Simulation summary

Se-doped In$_{2}$O$_{3}$ (Ia-3, 4.17% of O sites substituted, 1.9×10²¹ cm⁻³), periodic dopants in charge state q = 0, undoped lattice parameters from r2SCAN, w/o SOC; HSE06 on r²SCAN geometries (remark: not checked against measurements); calculated mean energy of the second-lowest impurity band in the gap (above the valence band edge): 0.89 eV; calculated bottom of the second-lowest impurity band in the gap (above the valence band edge): 0.88 eV; calculated top of the second-lowest impurity band in the gap (above the valence band edge): 0.93 eV; filling of the second-lowest impurity band in the gap: 100 %; share on Se of the second-lowest impurity band in the gap: 34 %; share on Se's neighbors of the second-lowest impurity band in the gap: 8 %